Q: What does DFT (r2SCAN) give for gallium oxide (space group C2/m, no. 12) (β-Ga2O3 type, a > c > b, monoclinic angle 104°, [010] tension, other stress components relaxed)?
A: The length of the most stretched Ga–O bond at 0% tensile strain is 2.078 angstrom, the length of the most stretched Ga–O bond at 1% tensile strain is 2.092 angstrom, the length of the most stretched Ga–O bond at 2.5% tensile strain is 2.112 angstrom, the length of the most stretched Ga–O bond at 5% tensile strain is 2.147 angstrom and the length of the most stretched Ga–O bond at 7.5% tensile strain is 2.188 angstrom.